Computed values

Crystal & System & Method & Remark & Result \\
\hline
bare, distorted (100) surface of cubic TaN & surface Ta atom (bonded to 5 N, and to N of the adsorbate; level with the adsorbate-free surface's top heavy atom) beside adsorbed atomic N, surface coverage 0.65 nm⁻² & r²SCAN ΔSCF on r²SCAN+rVV10 geometries & its lab check passed, but had no case like this; the thin slab distorts; the surface is metastable, as it has a lower form; the slab is probably too thin, so it may be 0.4 eV off; its calibration, in a metal, may not carry over; a bond of the surface opens & Ta 4f7/2 binding energy (referenced to the Fermi level, calibrated to one measured line) 23.13 eV \\
bare Ta(110) & surface Ta atom (bonded to H and 10 Ta, and to N of the adsorbate; 0.1 Å above the adsorbate-free surface's top heavy atom) beside reacted SiMe2(NMe2)2 (split into C4H12NSi (on Ta), C2H5N (on Ta) and H (on Ta)), coverage 0.81 per nm² & PBEsol ΔSCF on r²SCAN+rVV10 geometries & its lab check passed, but had no case like this; other products may be lower & Ta 4f7/2 binding energy (referenced to the Fermi level, calibrated to one measured line) 22.17 eV; binding energy offset of the tantalum 4f7/2 photoemission peak from the substrate's own peak 0.61 eV \\